We ran MS-PBEl on Ni2VNb (Imma) and found that its calculated band gap is 0.0 eV.

We ran optB88-vdW on carbon dioxide (C2) (-3% biaxial (001) strain at constant perpendicular cell length) and found that its calculated band gap is 7.7 eV.

Experimentally, Ge0.3Si0.7 (alloy, amorphous) has an optical gap of 1.5 eV (film, hydrogenated (a-Si1-xGex:H)). When ordered Ge0.3Si0.7 (R3m) (+1.5% biaxial (0001) strain at constant perpendicular cell length) is calculated with rSCAN, the calculated band gap is 0.7 eV.

We ran DFT (PBEsol) on Al3PtNb2 (Cmmm) (+1% biaxial strain parallel to (001)) and found that its calculated band gap is 0.0 eV.

When Al3InPAsSb2 (Cm) is calculated with hybrid DFT (HSE06), the calculated band gap is 1.1 eV.

When AuLaAs (P63/mmc) (same cell size and shape as LaPdAs) is calculated with hybrid DFT (HSE06), the calculated band gap is 0.0 eV.

We ran hybrid DFT (HSE06) on ordered Mg0.2Hg0.8Se0.8Te0.2 (I-4m2) (+1.2% biaxial strain parallel to (001)) and found that its calculated band gap is 0.3 eV.

When Mo2WNbSe8 (Pmm2) is calculated with HSE06+D3(BJ), the calculated band gap is 0.0 eV.